First-principles data

| Compound | Space group | Case | Functional | Result |
|---|---|---|---|---|
| AgZnGaS3 | Cc | temperature: 300, bands: hse06, carriers: holes, doping: 19 | strained cells' levels (r2SCAN, without spin-orbit coupling) | holes' deformation potential 1.7 eV |
| bilayer Ruddlesden-Popper Sr$_3$Mo$_2$O$_7$ | - | - | r2SCAN | density 5.79 g/cm³; energy above competing phases 0 meV/atom; cohesive energy 5.75 eV/atom; states at Fermi level 0.35 per eV per atom |